Relaxed structures from a DFT study of NbBr5 adsorbed on Si-terminated NbSi2(10-12) precovered with 3.3 N(CH3)2 per nm²

They can include metastable forms and reference structures, such as a clean host or a free molecule. Learned potentials proposed many of the starting structures, and made any amorphous part.

A slab (Br5C10H30N5Nb28Si60, net moment 0.8 μB), relaxed in rev-vdW-DF2 with the first 45 atoms held:
138
Lattice="14.3393 0 0 -4.658 10.7008 0 0 0 30" pbc="T T F"
Si 10.837 1.617 6
Si 6.56 2.243 6.037
Si -0.275 5.184 6
Si 9.787 5.81 6.037
Si 2.952 8.751 6
Si -1.325 9.377 6.037
Si 13.782 0.504 6.487
Si 2.67 4.071 6.487
Si 5.897 7.638 6.487
Nb 8.364 0.541 6.881
Si 4.105 1.081 6.863
Nb 11.592 4.108 6.881
Si 7.332 4.648 6.863
Nb 0.479 7.674 6.881
Si 10.559 8.215 6.863
Nb 0.284 2.986 7.313
Nb 3.511 6.553 7.313
Nb 6.738 10.12 7.313
Nb 1.702 0.082 7.744
Nb 4.929 3.648 7.744
Nb 8.156 7.215 7.744
Si 9.119 3.031 7.763
Si -1.993 6.598 7.763
Si 1.234 10.165 7.763
Si 12.238 1.901 8.138
Si 1.126 5.468 8.138
Si 4.353 9.035 8.138
Si 6.803 2.023 8.588
Si 2.526 2.649 8.626
Si 10.03 5.59 8.588
Si 5.753 6.216 8.626
Si -1.082 9.157 8.588
Si 8.981 9.783 8.626
Si 9.748 0.911 9.076
Si -1.364 4.478 9.076
Si 1.863 8.045 9.076
Nb 4.331 0.947 9.47
Si 0.071 1.487 9.451
Nb 7.558 4.514 9.47
Si 3.298 5.054 9.451
Nb 10.785 8.081 9.47
Si 6.525 8.621 9.451
Nb 10.589 3.393 9.901
Nb -0.523 6.96 9.901
Nb 2.704 10.526 9.901
Nb 12.01 0.491 10.31
Si 5.094 3.434 10.327
Nb 0.889 4.059 10.281
Nb 4.127 7.63 10.294
Si -2.797 10.568 10.313
Si 8.326 7.003 10.351
Si 8.212 2.305 10.707
Si 11.437 5.86 10.714
Si 0.33 9.424 10.692
Si 2.672 2.413 11.191
Si 12.843 3.1 11.165
Si 1.725 6.649 11.165
Si 9.183 9.533 11.224
Si 4.949 10.189 11.18
Si 5.92 5.981 11.274
Si 5.793 1.299 11.689
Si -2.178 8.502 11.708
Si 8.912 4.916 11.758
Nb 0.299 1.384 11.996
Nb 3.493 4.974 12.005
Nb 6.728 8.497 12.034
Si 10.527 1.787 12.149
Si -0.585 5.386 12.19
Si 2.54 8.994 12.155
Nb 3.341 0.239 12.426
Nb 6.61 3.757 12.429
Nb 9.754 7.351 12.542
Nb 0.093 7.964 12.816
Si 12.302 0.078 12.947
Nb 8.01 0.78 12.892
Si 1.174 3.789 12.883
Nb 11.18 4.368 12.86
Si 4.314 7.474 12.902
Si 4.23 2.739 12.987
Si 7.354 6.279 13.233
Si -3.708 9.862 13.197
Si -2.221 6.689 13.34
Si 8.968 3.097 13.415
Si 12.736 2.334 13.489
Si 0.961 10.318 13.476
Si 1.785 6.128 13.815
Si 5.116 9.792 13.867
N 6.752 5.077 14.517
H 4.659 5.521 14.522
N 6.634 0.23 14.845
N 12.186 3.397 14.845
H 5.968 2.235 14.997
H -0.451 4.674 14.986
Br 2.881 0.692 15.156
H 2.746 3.678 15.163
H 8.74 4.713 15.222
C 5.451 5.197 15.204
H 2.595 8.933 15.245
H 10.6 2.055 15.274
H 6.527 7.738 15.307
Br -1.214 7.862 15.318
N 1.983 5.624 15.492
C -1.2 4.203 15.632
H 5.175 4.208 15.604
C 7.705 4.715 15.59
N 5.494 9.545 15.559
C 6.254 1.402 15.652
Br 9.62 7.231 15.73
Nb -3.506 9.401 15.716
C 11.224 2.793 15.79
C 2.201 9.806 15.781
H 7.465 3.717 15.982
C 2.4 4.321 15.982
H 5.511 5.905 16.047
C 6.227 8.424 16.109
H 9.294 0.667 16.181
H 10.581 3.584 16.212
H -1.755 4.988 16.171
H 1.308 7.471 16.243
Br 13.577 0.2 16.259
H 5.415 1.163 16.328
H 7.122 1.708 16.259
H 1.247 9.543 16.273
H -0.687 3.56 16.369
H 7.631 5.438 16.421
H 1.568 3.799 16.492
H 11.763 2.299 16.614
C 1.708 6.521 16.604
H 7.143 8.763 16.625
H 2.909 10.102 16.561
C 5.232 10.537 16.587
H 3.22 4.423 16.717
H 5.605 7.878 16.847
H 10.836 0.236 16.992
H 2.629 6.723 17.186
H 0.968 6.077 17.297
H 4.685 10.087 17.438
Br -2.482 9.661 18.04

A slab (Br5C10H30N5Nb28Si60), relaxed in rev-vdW-DF2 with the first 45 atoms held:
138
Lattice="14.3393 0 0 -4.658 10.7008 0 0 0 30" pbc="T T F"
Si 10.837 1.617 6
Si 6.56 2.243 6.037
Si -0.275 5.184 6
Si 9.787 5.81 6.037
Si 2.952 8.751 6
Si -1.325 9.377 6.037
Si 13.782 0.504 6.487
Si 2.67 4.071 6.487
Si 5.897 7.638 6.487
Nb 8.364 0.541 6.881
Si 4.105 1.081 6.863
Nb 11.592 4.108 6.881
Si 7.332 4.648 6.863
Nb 0.479 7.674 6.881
Si 10.559 8.215 6.863
Nb 0.284 2.986 7.313
Nb 3.511 6.553 7.313
Nb 6.738 10.12 7.313
Nb 1.702 0.082 7.744
Nb 4.929 3.648 7.744
Nb 8.156 7.215 7.744
Si 9.119 3.031 7.763
Si -1.993 6.598 7.763
Si 1.234 10.165 7.763
Si 12.238 1.901 8.138
Si 1.126 5.468 8.138
Si 4.353 9.035 8.138
Si 6.803 2.023 8.588
Si 2.526 2.649 8.626
Si 10.03 5.59 8.588
Si 5.753 6.216 8.626
Si -1.082 9.157 8.588
Si 8.981 9.783 8.626
Si 9.748 0.911 9.076
Si -1.364 4.478 9.076
Si 1.863 8.045 9.076
Nb 4.331 0.947 9.47
Si 0.071 1.487 9.451
Nb 7.558 4.514 9.47
Si 3.298 5.054 9.451
Nb 10.785 8.081 9.47
Si 6.525 8.621 9.451
Nb 10.589 3.393 9.901
Nb -0.523 6.96 9.901
Nb 2.704 10.526 9.901
Nb 12.014 0.497 10.31
Si 5.096 3.43 10.33
Nb 0.891 4.059 10.291
Si 8.317 6.997 10.332
Nb 4.126 7.628 10.298
Si -2.798 10.572 10.335
Si 8.211 2.31 10.697
Si 11.447 5.86 10.7
Si 0.335 9.43 10.708
Si 2.669 2.403 11.204
Si 12.848 3.106 11.175
Si 1.716 6.648 11.168
Si 9.166 9.539 11.22
Si 4.956 10.184 11.164
Si 5.917 5.968 11.257
Si 5.791 1.287 11.708
Si 8.914 4.912 11.733
Si -2.139 8.478 11.669
Nb 0.302 1.391 12.031
Nb 3.488 4.981 12.011
Nb 6.73 8.487 11.997
Si 10.526 1.804 12.139
Si 2.544 8.988 12.143
Si -0.591 5.404 12.203
Nb 6.627 3.753 12.427
Nb 3.343 0.238 12.51
Nb 9.743 7.337 12.488
Nb 0.1 7.984 12.838
Si 12.236 0.121 12.94
Nb 8.03 0.776 12.858
Si 1.176 3.81 12.9
Nb 11.175 4.386 12.854
Si 4.327 7.452 12.903
Si 4.245 2.767 12.975
Si -3.66 9.814 13.118
Si 7.343 6.287 13.202
Si -2.248 6.721 13.35
Si 8.973 3.105 13.399
Si 12.737 2.369 13.528
Si 1.027 10.316 13.533
Si 1.81 6.179 13.821
Si 5.093 9.686 13.805
N 6.888 5.105 14.539
H 4.781 5.425 14.646
N 6.785 0.276 14.837
N 12.151 3.472 14.852
H -0.498 4.772 14.948
H 6.148 2.292 14.979
H 8.948 5.038 15.113
H 2.849 3.817 15.21
Br 9.3 8.072 15.208
H 10.522 2.185 15.345
C 5.611 5.084 15.276
Br -1.285 8.011 15.28
H 2.714 8.983 15.27
Br 3.417 0.914 15.388
N 2.002 5.725 15.511
N 5.588 9.331 15.46
Nb -3.191 10.072 15.534
H 11.564 0.259 15.591
C 6.562 1.504 15.618
H 5.393 4.055 15.601
C -1.272 4.356 15.604
C 7.949 4.94 15.56
H 4.588 7.493 15.636
C 11.19 2.91 15.827
C 2.512 9.925 15.796
H 7.534 1.846 16.01
H 7.865 3.952 16.041
C 2.471 4.449 16.024
H -1.857 5.178 16.047
H 10.585 3.732 16.245
H 5.677 5.71 16.178
H 1.236 7.559 16.203
C 5.175 8.194 16.244
C 6.351 10.276 16.246
Br -0.093 1.145 16.322
H 7.846 5.719 16.334
H 3.416 10.239 16.337
H -0.781 3.793 16.416
H 5.886 1.316 16.471
H 1.658 3.897 16.533
H 1.695 9.765 16.523
C 1.601 6.606 16.597
H 11.729 2.415 16.653
H 6.059 7.673 16.659
H 3.284 4.596 16.761
H 10.373 0.182 16.927
H 7.092 9.74 16.866
H 4.543 8.495 17.107
H 0.796 6.152 17.206
H 2.456 6.808 17.273
Br -3.136 9.051 17.879

A slab (Br5C10H30N5Nb28Si60, net moment 0.5 μB), relaxed in rev-vdW-DF2 with the first 45 atoms held:
138
Lattice="14.3393 0 0 -4.658 10.7008 0 0 0 30" pbc="T T F"
Si 10.837 1.617 6
Si 6.56 2.243 6.037
Si -0.275 5.184 6
Si 9.787 5.81 6.037
Si 2.952 8.751 6
Si -1.325 9.377 6.037
Si 13.782 0.504 6.487
Si 2.67 4.071 6.487
Si 5.897 7.638 6.487
Nb 8.364 0.541 6.881
Si 4.105 1.081 6.863
Nb 11.592 4.108 6.881
Si 7.332 4.648 6.863
Nb 0.479 7.674 6.881
Si 10.559 8.215 6.863
Nb 0.284 2.986 7.313
Nb 3.511 6.553 7.313
Nb 6.738 10.12 7.313
Nb 1.702 0.082 7.744
Nb 4.929 3.648 7.744
Nb 8.156 7.215 7.744
Si 9.119 3.031 7.763
Si -1.993 6.598 7.763
Si 1.234 10.165 7.763
Si 12.238 1.901 8.138
Si 1.126 5.468 8.138
Si 4.353 9.035 8.138
Si 6.803 2.023 8.588
Si 2.526 2.649 8.626
Si 10.03 5.59 8.588
Si 5.753 6.216 8.626
Si -1.082 9.157 8.588
Si 8.981 9.783 8.626
Si 9.748 0.911 9.076
Si -1.364 4.478 9.076
Si 1.863 8.045 9.076
Nb 4.331 0.947 9.47
Si 0.071 1.487 9.451
Nb 7.558 4.514 9.47
Si 3.298 5.054 9.451
Nb 10.785 8.081 9.47
Si 6.525 8.621 9.451
Nb 10.589 3.393 9.901
Nb -0.523 6.96 9.901
Nb 2.704 10.526 9.901
Si 5.072 3.403 10.311
Nb 0.9 4.044 10.342
Si 8.308 6.986 10.313
Nb 4.103 7.629 10.31
Si -2.787 10.55 10.335
Nb 11.995 0.53 10.381
Si 8.177 2.294 10.706
Si 11.406 5.884 10.726
Si 0.33 9.42 10.746
Si 2.754 2.357 11.13
Si 9.189 9.552 11.106
Si 12.888 3.104 11.15
Si 5.937 5.999 11.181
Si 1.734 6.676 11.208
Si 4.971 10.203 11.163
Si 5.701 1.297 11.729
Si 8.949 4.902 11.728
Si -2.187 8.469 11.721
Nb 0.293 1.292 12.006
Nb 3.533 4.936 12.019
Nb 6.789 8.505 12.036
Si 10.277 1.893 12.093
Si -0.732 5.398 12.106
Si 2.571 9.021 12.223
Nb 6.536 3.793 12.388
Nb 9.75 7.38 12.424
Nb 3.325 0.204 12.529
Nb 7.945 0.842 12.893
Nb 11.165 4.358 12.888
Si 4.42 7.331 12.94
Nb 0.041 7.924 12.9
Si 1.451 3.379 13.032
Si 7.311 6.201 13.147
Si 12.437 2.005 13.185
Si 4.085 2.682 13.167
Si -3.61 9.778 13.327
Si 1.357 5.648 13.372
Si -2.301 6.755 13.472
Si 5.013 9.724 13.509
Si 8.752 3.23 13.586
Si 8.197 10.184 13.563
Si 0.973 10.299 13.631
N -2.44 10.329 14.663
N 9.889 3.936 14.84
N 6.702 0.45 14.873
H 1.156 1.46 14.912
H 5.658 2.318 14.94
N 0.891 6.566 14.851
H 9.086 5.908 15.002
H -0.804 5.289 15.123
H 2.758 7.532 15.106
H -1.4 8.514 15.081
H 10.538 1.95 15.262
H 7.384 8.163 15.265
N 8.06 10.167 15.319
H 3.129 9.405 15.445
C 1.811 0.79 15.481
C 6.155 1.609 15.612
C 9.491 5.114 15.645
C -1.797 9.396 15.605
C -0.07 5.848 15.72
C 1.965 7.085 15.716
H 2.707 1.36 15.783
H 13.29 1.453 15.762
C 10.39 2.905 15.783
C 2.718 10.312 15.891
Br 5.479 5.405 16.018
C 7.575 8.967 15.989
H 6.978 2.143 16.114
H -0.958 9.903 16.114
H 11.349 3.234 16.215
H 10.38 5.516 16.161
H 8.208 0.182 16.336
C 12.916 0.549 16.263
H 2.412 6.27 16.311
H 1.287 0.45 16.388
H 5.435 1.28 16.385
H 8.731 4.833 16.395
H 0.471 5.134 16.368
H -0.603 6.569 16.363
H 1.556 7.834 16.41
H -2.52 9.053 16.37
H 6.635 9.167 16.538
H 9.662 2.759 16.602
H 8.319 8.607 16.724
H 2.013 10.042 16.698
H 11.963 0.796 16.769
H 13.629 0.257 17.055
Br 4.447 7.975 18.205
Nb 5.677 5.761 18.452
Br 6.968 3.589 18.674
Br 7.646 6.978 19.301
Br 3.875 4.884 19.86

A slab (Br5C10H30N5Nb28Si60, net moment 0.7 μB), relaxed in rev-vdW-DF2 with the first 45 atoms held:
138
Lattice="14.3393 0 0 -4.658 10.7008 0 0 0 30" pbc="T T F"
Si 10.837 1.617 6
Si 6.56 2.243 6.037
Si -0.275 5.184 6
Si 9.787 5.81 6.037
Si 2.952 8.751 6
Si -1.325 9.377 6.037
Si 13.782 0.504 6.487
Si 2.67 4.071 6.487
Si 5.897 7.638 6.487
Nb 8.364 0.541 6.881
Si 4.105 1.081 6.863
Nb 11.592 4.108 6.881
Si 7.332 4.648 6.863
Nb 0.479 7.674 6.881
Si 10.559 8.215 6.863
Nb 0.284 2.986 7.313
Nb 3.511 6.553 7.313
Nb 6.738 10.12 7.313
Nb 1.702 0.082 7.744
Nb 4.929 3.648 7.744
Nb 8.156 7.215 7.744
Si 9.119 3.031 7.763
Si -1.993 6.598 7.763
Si 1.234 10.165 7.763
Si 12.238 1.901 8.138
Si 1.126 5.468 8.138
Si 4.353 9.035 8.138
Si 6.803 2.023 8.588
Si 2.526 2.649 8.626
Si 10.03 5.59 8.588
Si 5.754 6.216 8.626
Si -1.082 9.157 8.588
Si 8.981 9.783 8.626
Si 9.748 0.911 9.076
Si -1.364 4.478 9.076
Si 1.863 8.045 9.076
Nb 4.331 0.947 9.47
Si 0.071 1.487 9.451
Nb 7.558 4.514 9.47
Si 3.298 5.054 9.451
Nb 10.785 8.081 9.47
Si 6.526 8.621 9.451
Nb 10.59 3.393 9.901
Nb -0.523 6.96 9.901
Nb 2.704 10.526 9.901
Nb 12.003 0.504 10.299
Si 5.083 3.42 10.303
Nb 0.89 4.07 10.308
Si 8.324 7.014 10.31
Nb 4.117 7.628 10.295
Si -2.8 10.556 10.308
Si 8.231 2.285 10.715
Si 11.448 5.851 10.727
Si 0.332 9.421 10.715
Si 4.935 10.181 11.137
Si 2.697 2.445 11.236
Si 12.835 3.065 11.197
Si 1.717 6.617 11.154
Si 9.176 9.581 11.213
Si 5.93 6.028 11.295
Si 5.727 1.308 11.713
Si -2.164 8.464 11.728
Si 8.974 4.897 11.768
Nb 0.317 1.378 12.009
Nb 3.548 4.954 12.012
Nb 6.779 8.541 11.986
Si 10.413 1.882 12.18
Si -0.709 5.457 12.201
Si 2.53 9.022 12.193
Nb 3.335 0.224 12.381
Nb 6.566 3.767 12.355
Nb 9.809 7.367 12.38
Si 12.242 0.319 12.893
Nb 7.952 0.829 12.893
Si 1.097 3.848 12.947
Nb 11.225 4.354 12.905
Si 4.352 7.423 12.925
Nb 0.083 7.963 12.881
Si 4.171 2.687 13.139
Si -3.76 9.797 13.162
Si 7.399 6.33 13.255
Si 5.124 9.847 13.524
Si 8.831 3.217 13.566
Si 1.866 6.213 13.592
Si -2.29 6.781 13.599
Si 0.928 10.324 13.589
Si 12.989 2.543 13.827
N -1.206 7.582 14.849
N 6.7 0.304 14.875
N 9.942 3.795 14.906
H 6.583 4.159 14.924
N 6.97 6.226 14.94
H -2.071 9.532 14.995
H 5.738 2.181 15.139
H 10.467 1.739 15.205
H 9.422 5.839 15.205
H 2.831 9.04 15.179
H 13.609 0.051 15.262
H -0.332 5.695 15.294
H 7.504 8.221 15.349
N 13.363 2.135 15.496
C 6.361 5.054 15.538
H 5.265 5.147 15.622
C -1.672 8.74 15.64
C 6.232 1.407 15.738
C 10.225 2.636 15.791
C 9.724 4.963 15.783
C -0.653 6.606 15.813
C 6.971 7.382 15.821
C 2.579 9.938 15.759
Br 2.665 2.439 15.868
C 13.626 0.817 16.05
H -1.4 4.089 16.137
H 5.939 7.713 16.057
H -0.819 9.156 16.203
H 7.093 1.859 16.26
H 10.669 5.191 16.305
Br 2.83 5.936 16.276
H 0.219 7.042 16.324
H 3.486 10.303 16.266
H 9.341 2.422 16.42
H -2.456 8.435 16.359
H 0.272 0.777 16.548
H 5.514 1.038 16.493
H 11.067 2.871 16.452
C -0.864 3.191 16.471
H 8.956 4.743 16.546
H 6.767 4.866 16.55
H 1.829 9.662 16.523
H 0.199 3.494 16.63
H -1.411 6.348 16.576
H 12.855 0.556 16.803
H 7.471 7.136 16.777
H -1.251 2.882 17.459
Nb 2.46 3.885 17.896
Br 4.695 4.181 18.847
Br 0.736 5.255 19.033
Br 1.875 1.883 19.27

A slab (C10H30N5Nb27Si60), relaxed in rev-vdW-DF2 with the first 45 atoms held:
132
Lattice="14.3393 0 0 -4.658 10.7008 0 0 0 30" pbc="T T F"
Si 10.837 1.617 6
Si 6.56 2.243 6.037
Si -0.275 5.184 6
Si 9.787 5.81 6.037
Si 2.952 8.751 6
Si -1.325 9.377 6.037
Si 13.782 0.504 6.487
Si 2.67 4.071 6.487
Si 5.897 7.638 6.487
Nb 8.364 0.541 6.881
Si 4.105 1.081 6.863
Nb 11.592 4.108 6.881
Si 7.332 4.648 6.863
Nb 0.479 7.674 6.881
Si 10.559 8.215 6.863
Nb 0.284 2.986 7.313
Nb 3.511 6.553 7.313
Nb 6.738 10.12 7.313
Nb 1.702 0.082 7.744
Nb 4.929 3.648 7.744
Nb 8.156 7.215 7.744
Si 9.119 3.031 7.763
Si -1.993 6.598 7.763
Si 1.234 10.165 7.763
Si 12.238 1.901 8.138
Si 1.126 5.468 8.138
Si 4.353 9.035 8.138
Si 6.803 2.023 8.588
Si 2.526 2.649 8.626
Si 10.03 5.59 8.588
Si 5.753 6.216 8.626
Si -1.082 9.157 8.588
Si 8.981 9.783 8.626
Si 9.748 0.911 9.076
Si -1.364 4.478 9.076
Si 1.863 8.045 9.076
Nb 4.331 0.947 9.47
Si 0.071 1.487 9.451
Nb 7.558 4.514 9.47
Si 3.298 5.054 9.451
Nb 10.785 8.081 9.47
Si 6.525 8.621 9.451
Nb 10.589 3.393 9.901
Nb -0.523 6.96 9.901
Nb 2.704 10.526 9.901
Nb 12.013 0.499 10.316
Si 5.085 3.428 10.338
Nb 0.892 4.065 10.294
Si 8.325 6.999 10.316
Nb 4.132 7.631 10.3
Si -2.802 10.554 10.312
Si 8.2 2.305 10.723
Si 11.451 5.866 10.71
Si 0.33 9.434 10.698
Si 2.725 2.443 11.216
Si 12.858 3.122 11.152
Si 1.728 6.649 11.178
Si 9.202 9.554 11.222
Si 4.941 10.189 11.187
Si 5.91 5.979 11.294
Si 5.74 1.339 11.73
Si 8.914 4.891 11.746
Si -2.18 8.475 11.704
Nb 0.322 1.373 12.03
Nb 3.499 4.96 12.033
Nb 6.75 8.52 12.027
Si 10.52 1.823 12.154
Si -0.659 5.439 12.212
Si 2.524 9.015 12.18
Nb 3.328 0.231 12.405
Nb 9.811 7.336 12.403
Nb 6.593 3.762 12.454
Nb 0.08 7.982 12.802
Si 12.31 0.146 12.929
Nb 8.012 0.79 12.915
Si 1.157 3.83 12.885
Nb 11.181 4.433 12.881
Si 4.331 7.492 12.905
Si 4.119 2.663 13.184
Si 7.43 6.311 13.169
Si -3.702 9.768 13.213
Si 12.777 2.424 13.454
Si 8.966 3.115 13.46
Si 0.908 10.342 13.533
Si -2.201 6.87 13.574
Si 1.751 6.183 13.79
Si 5.23 9.884 13.866
N 6.906 5.232 14.557
H 4.796 5.501 14.589
N 6.663 0.245 14.861
N 12.224 3.428 14.853
H 5.994 2.252 15.04
H -0.475 4.777 14.985
H 8.959 5.097 15.148
H 7.118 8.085 15.099
H 10.711 1.994 15.244
H 2.639 8.94 15.225
C 5.636 5.398 15.283
H 2.979 4.025 15.351
N 1.854 5.803 15.504
N 5.76 9.634 15.531
C -1.187 4.259 15.637
C 7.954 5.08 15.592
C 6.256 1.401 15.681
C 11.343 2.707 15.788
C 2.268 9.813 15.78
H 5.465 4.503 15.905
H 5.66 6.284 15.945
C 6.88 8.791 15.904
H 0.591 7.414 15.983
H 7.819 4.126 16.131
C 2.492 4.651 16.112
H 7.796 9.391 16.09
H -1.766 5.01 16.201
H 9.342 0.577 16.294
H 5.386 1.148 16.317
H 7.099 1.698 16.331
H 10.694 3.422 16.322
H 7.886 5.909 16.32
H 1.337 9.536 16.304
H -0.623 3.633 16.354
H 11.951 2.159 16.53
C 1.185 6.638 16.487
H 3.008 10.105 16.533
H 1.749 4.024 16.643
C 5.38 10.498 16.633
H 6.653 8.224 16.828
H 3.252 4.962 16.855
H 10.928 0.291 17.065
H 0.499 6.034 17.112
H 1.911 7.124 17.169
H 4.905 9.922 17.452
